## Zr7N6H2 (R-3m)
linear response in LDA results
maximum Stoner product Iχ_0: 0.33

## MgInAlGeAs4 (I-4)
r²SCAN results
calculated density: 4.47 g cm⁻³
formation energy with respect to competing phases: 13 meV/atom
atomization energy per atom: 3.31 eV per atom

## HgRa (Cmcm, orthorhombic), (111) surface
r²SCAN results
specific surface energy: 0.38 J/m^2

## In<sub>2</sub>Ba<sub>4</sub>Te<sub>2</sub>Se<sub>5</sub> (P4/mbm, tetragonal)
r2SCAN+rVV10 results
B<sub>0</sub>: 34 GPa

## ZnCoS2 (P-4m2)
PBEsol results
heat of formation: -0.48 eV per atom

## Be2GeO4 (Pnma)
r²SCAN results
calculated density: 3.92 g cm⁻³
atomization energy per atom: 5.64 eV per atom
experiment: Be2GeO4 (R-3): density 3.868 g/cm³

## chalcopyrite cadmium tin phosphide
r²SCAN results
G: 31 GPa
modulus of elasticity: 81 GPa

## Zn<sub>3</sub>Au<sub>2</sub> (P-3m1, trigonal)
r2SCAN+rVV10 results
B<sub>0</sub>: 117 GPa

## InLa<sub>4</sub>S<sub>3</sub> (Pm-3m, cubic)
r²SCAN results
ρ(300 K): 23.1 μΩ cm

## Zn<sub>3</sub>Sc<sub>7</sub>B<sub>10</sub> (Amm2, orthorhombic)
r²SCAN results
calculated density: 4.31 g cm⁻³
formation energy with respect to competing phases: 50 meV/atom
atomization energy per atom: 5.45 eV per atom
D(E<sub>F</sub>): 0.32 per eV per atom

## GeSiTe<sub>3</sub> (C2, monoclinic), temperature: 600, bands: hse06, carriers: electrons, doping: 19
AMSET without the carriers' screening of phonons (r2SCAN's bands fitted to HSE06's, with spin-orbit coupling) results
AMSET thermopower at n = 10¹⁹ cm⁻³ and T = 600 K: -419 μV K⁻¹

## Pb<sub>8</sub>GaY (Cmmm, orthorhombic)
r²SCAN results
average volume per atom: 29.2 Å3/atom

## CaLaY2Te4 (P4/mmm), wavelength: 555, thickness: 200
PBEsol results
b*: -16
chroma √(a*² + b*²): 16
solar absorption efficiency of a flat surface: 56 %
T<sub>vis</sub> (daylight, 200 nm thick film): 5 %
bandwidth of hyperbolic dispersion: 0.00 eV
reflectance difference between polarizations at 555 nm: 1 points

## CuLiO (I4/mmm, tetragonal)
DD-r2SCANH with spin-orbit coupling results
calculated band gap: 2.69 eV

## HfTiBe2Si2 (P-3m1)
r²SCAN results
magnetic moment: 0.00 μB per atom

## CsRbGa<sub>2</sub>TaO<sub>9</sub>As (P2<sub>1</sub>, monoclinic), temperature: 300
HSE06 results
phonon thermal conductivity in the direction of highest conductivity at 300 K from HSE06 Boltzmann transport calculations: 1.11 W/m·K
directionally averaged lattice thermal conductivity κ<sub>L</sub> of the isotopically pure crystal at 300 K from the HSE06 phonon BTE: 0.88 W/m·K
four-phonon scattering fraction for heat-carrying phonons at 300 K (BTE, HSE06): 28.6 %
mean free path above which phonons carry half of the heat at 300 K (Boltzmann transport, HSE06): 1.4 nm
phonon thermal conductivity along a at 300 K from the BTE with HSE06 force constants: 0.74 W/m·K
lattice contribution to the thermal conductivity along b at 300 K (Boltzmann transport, HSE06 hybrid functional): 1.11 W/m·K

## Zr<sub>2</sub>Li<sub>2</sub>N<sub>3</sub> (R-3m, rhombohedral)
r²SCAN results
G: 135 GPa
modulus of elasticity: 319 GPa

## L10 CdPd
r2SCAN, harmonic results
min. optical phonon freq. at Γ (DFT-r2SCAN, neg. if imag.): 142 1/cm
r2SCAN frequency of the highest-lying Γ phonon before the LO-TO correction: 176 1/cm
softest cell-doubling zone-boundary phonon in r2SCAN (imaginary frequencies given as negative): 46 1/cm
phonon ω<sub>min</sub> (r2SCAN, negative if imaginary, else 0): 0 1/cm
maximum phonon energy ħω_max (r²SCAN): 186 1/cm
r2SCAN phonon frequency averaged over all modes: 119 1/cm

## V<sub>2</sub>PbO<sub>5</sub> (Pmmn, orthorhombic)
r2SCAN+U results
calculated density: 6.03 g cm⁻³
formation energy with respect to competing phases: -5 meV/atom

## PtSiS (Pca2<sub>1</sub>, orthorhombic)
r2SCAN+rVV10 results
average volume per atom: 16.2 Å3/atom

## Ga<sub>3</sub>In<sub>2</sub>La<sub>3</sub>O<sub>12</sub> (Ia-3d, cubic)
r²SCAN results
B<sub>0</sub>: 149 GPa

## K<sub>2</sub>FeSe<sub>2</sub>O<sub>6</sub> (R-3m, rhombohedral)
r2SCAN+U results
calculated band gap: 3.32 eV

## In<sub>2</sub>AgCsTe<sub>4</sub> (P3<sub>1</sub>21, trigonal)
r2SCAN+rVV10 results
B<sub>0</sub>: 24 GPa

## InCsSb<sub>2</sub>As<sub>2</sub> (C2, monoclinic), temperature: 300
Boltzmann equation in PET-MAD, on a structure that the potential relaxed and DFT didn't results
direction-averaged lattice thermal conductivity at 300 K from the phonon BTE with a machine-learning interatomic potential: 0.91 W/m·K
BTE-calculated κ<sub>latt</sub> in the direction of easiest heat flow at 300 K (ML interatomic potential): 1.53 W/m·K
MLIP-BTE phonon thermal conductivity at 300 K, minimised over all directions: 0.32 W/m·K
anisotropy factor κ<sub>lat</sub>(max)/κ<sub>lat</sub>(min) at T = 300 K from the BTE with MLIP force constants: 4.73
isotopically pure mean κ<sub>L</sub> at 300 K (MLIP, BTE): 0.91 W/m·K
MLIP-predicted mean relative line width of the phonon modes at 300 K from the Peierls-Boltzmann equation: 2.02 %